Computed values

[r²SCAN] TiO2(B) in C2/m: elastic Debye temperature = 625.1 K; vs measured: TiO2 (tetragonal): Debye temperature = 760 K (single crystal)
[optB88-vdW] ordered In₀.₅Al₀.₅N in P3m1, no. 156: elastic Debye temperature = 528.3 K
[PBE] TaVC2 in P4/mmm, on the lattice of TaNbC2: elastic Debye temperature = 609.8 K
[PBE] C₆PbSi₅ in P31m, no. 157: elastic Debye temperature = 802.8 K
[PET-MAD-S 1.6 (machine-learned potential)] Pd (palladium) in Fm3̄m, no. 225: elastic Debye temperature = 249.1 K; vs measured: Debye temperature = 274 K (fcc)
[GFN1-xTB (tight binding)] ZrSe₂ (zirconium(IV) selenide) in P2₁/c, no. 14: elastic Debye temperature = 243.9 K
[PBE] As₃GaIn₂ in Cm, no. 8 (remark: doubtful): elastic Debye temperature = 252.4 K
[r2SCAN+D4] γ-silver sulfoiodide: elastic Debye temperature = 154.8 K
[PBEsol] ScTaO₄ (scandium orthotantalate) in I4̄m2, no. 119: elastic Debye temperature = 428.1 K
[GFN1-xTB (tight binding)] AsGa₃InN₃ in Cm, no. 8: elastic Debye temperature = 319.8 K
[BLYP] AsNa in P2₁2₁2₁, no. 19: elastic Debye temperature = 190.6 K
[PBEsol] O₅RbV₂ in Pmmn, no. 59: elastic Debye temperature = 358.7 K
[PBEsol] AgGaY₂ in P4/mmm, no. 123: elastic Debye temperature = 269.6 K
[PBE] hcp elemental ruthenium in P6₃/mmc, no. 194: elastic Debye temperature = 557.5 K; vs measured: Debye temperature = 600 K (hexagonal)
[PBEsol] LiNaO₆Ta₂ in R32, no. 155: elastic Debye temperature = 505.7 K
[LDA] Ga3PAs2 in I-4m2: elastic Debye temperature = 369.2 K